Computed values

Compound; Symmetry; Case; Method; Atomic shift from the bulk-truncated position perpendicular to the vicinal plane (positive toward the vacuum) [angstrom]; Mean bond-length relaxation (d − d_bulk)/d_bulk [%]; Occupied d-band center relative to the Fermi level [eV]
Ta; Im3̄m; step kink (step edge ∥ [11̄1]) on the (110) surface, kinked (15 10 3̄) surface without reconstruction, kink separation 10.4 Å, terraces of width 9.1 Å, 11-coordinate tantalum atom counting bonds up to 3.41 Å; DFT (PBEsol); 0.01; -0.1; -1.57